Simulation summary

B3LYP-D4/C-PCM gives the third transition state in the aqueous cleavage of the Ge-Si bond of Ge(SiH3)(OH)2-SiH3 (a cluster model of SiGe) by water (helped by NH3) (3 further explicit waters, etchant at 1 mol/L, associative path; at this point: H transfer) a Ge–Si distance to the leaving group of 4.098 Å and an imag. freq. (abs. value) of 1106 cm-1.

B3LYP-D4/C-PCM gives the second intermediate in the aqueous cleavage of the Ge-Si bond of Ge(OH)3-SiH3 (a cluster model of SiGe) by F⁻ (3 further explicit waters, etchant at 1 mol/L, associative path; at this point: with the bond broken and a new group on the center) a Ge–Si distance to the leaving group of 4.224 Å, a length of the new Ge-F bond of 1.763 Å and a bond angle between the newly attached and departing groups of 151 deg.

B3LYP-D4/C-PCM predicts that Ge(OH)2F-SiH3 in water (before any attack on the bond shown by the dash) has a Ge–Si distance to the leaving group of 2.399 Å.

B3LYP-D4/C-PCM gives the third transition state in the aqueous cleavage of the Ge-Si bond of GeH(GeH3)(SiH3)-SiH3 (a cluster model of SiGe) by F⁻ (3 further explicit waters, etchant at 1 mol/L, direct path with no adduct; at this point: H transfer) a Ge–Si distance to the leaving group of 4.228 Å and an imag. freq. (abs. value) of 1059 cm-1.

B3LYP-D4/C-PCM predicts that the second transition state in the aqueous oxidation of the Ge-Si bond of GeH2(OH)-SiH3 (a cluster model of SiGe) by HO2⁻ (3 further explicit waters, etchant at 1 mol/L, multistep oxidation; at this point: Ge-O forms, Ge-Si breaks and O-O breaks) has a Ge–Si distance to the leaving group of 2.596 Å, an imag. freq. (abs. value) of 312 cm-1, a length of the forming Ge–O bond of 2.601 Å and a ∠(incoming group···central atom–leaving group) of 39 deg.

B3LYP-D4/C-PCM gives the second intermediate in the aqueous oxidation of the Ge-Si bond of Ge(SiH3)(OH)2-SiH3 (a cluster model of SiGe) by H2O2 with H3O⁺ (3 further explicit waters, etchant at 1 mol/L, its parts already together, multistep oxidation; at this point: with the bond broken and nothing in its place) a Ge–Si distance to the leaving group of 4.429 Å.

B3LYP-D4/C-PCM predicts that the second intermediate in the aqueous cleavage of the Ge-Si bond of Ge(OSiH3)3-SiH3 (a cluster model of SiGe under its native oxide) by OH⁻ (3 further explicit waters, etchant at 1 mol/L, associative path; at this point: with the bond broken and a new group on the center) has a Ge–Si distance to the leaving group of 3.945 Å.

B3LYP-D4/C-PCM predicts that the second transition state for Ge–Si bond breaking in SiGe wet etching by aqueous F⁻ (cluster model Ge(GeH3)2(OH)-SiH3) (3 further explicit waters, etchant at 1 mol/L, direct path with no adduct; at this point: H transfer) has a Ge–Si distance to the leaving group of 4.118 Å and an imag. freq. (abs. value) of 1111 cm-1.